Calculated properties

| Compound | Space group | Theory | Mean interatomic distance between cadmium and its 4 nearest neighbouring atoms [Å] | Mean interatomic distance between zinc and its 4 nearest neighbouring atoms [Å] |
|---|---|---|---|---|
| ZnCd3Se4 | Cm | PBEsol | 2.627 | 2.483 |